First-principles data

Mg3GeO4 [C2/m] / rev-vdW-DF2 (remark: doubtful) / harmonic average of the effective mass of holes over crystal directions: 1.516 m_e